Computed values

Crystal  Space group  Theory  Result  measured
In₂V₂O₇  Fd3̄m, cubic  r²SCAN+U  density ρ 6.18 g/cm³  -
LiAgSiS₃  P2₁/c, monoclinic  r²SCAN+rVV10  density ρ 3.21 g/cm³; energy above the convex hull of competing phases 5 meV/atom; cohesive energy 3.97 eV/atom  -
W₂NiRu  I4/mmm, tetragonal  r²SCAN  density ρ 15.74 g/cm³; energy above the convex hull of competing phases 78 meV/atom; cohesive energy 6.68 eV/atom; density of states at the Fermi level 0.43 per eV per atom  -
Hf₃N₄  C2/m, monoclinic  r²SCAN  density ρ 10.69 g/cm³; energy above the convex hull of competing phases -86 meV/atom; cohesive energy 7.34 eV/atom  Hf3N4 (cubic (c-Hf3N4), I-43d): density 13.06 g/cm³
TaWTcC2N  Amm2  r²SCAN  density ρ 13.43 g/cm³; energy above the convex hull of competing phases 71 meV/atom; cohesive energy 7.50 eV/atom; density of states at the Fermi level 0.27 per eV per atom  -
Ga₂Ti₅O₃  R3m, rhombohedral  r²SCAN  density ρ 5.38 g/cm³; cohesive energy 5.43 eV/atom; density of states at the Fermi level 0.298 per eV per atom  -
K5Pb3CuI12  Pm  HSEsol  density ρ 3.96 g/cm³; energy above the convex hull of competing phases 23 meV/atom  -
ZnTiRuO₆  Cmmm, orthorhombic  r²SCAN  density ρ 5.43 g/cm³; cohesive energy 5.10 eV/atom  -